Calculated properties

Task: estimate the r2SCAN ΔSCF on r2SCAN+rVV10 geometries result for a surface W atom (bonded to 10 W, and to C and Cu of the adsorbate; level with the adsorbate-free surface's top heavy atom) beside the adsorbed product of the step Cu(acac)2 → Cu(acac)* + acac* on bare W(110) slab (adsorbed at an areal density of 0.88/nm²) (remark: its lab check passed, but had no case like this; the product may have lower forms).
Answer: W 4f7/2 BE (vs. EF, one-point calibration to experiment) 31.19 eV, W 4f7/2 relative binding energy (substrate line set to zero) -0.20 eV, initial-state contribution to the substrate-referenced tungsten 4f7/2 binding-energy shift -0.09 eV and final-state (screening) contribution to the W 4f7/2 binding energy shift from the substrate line -0.11 eV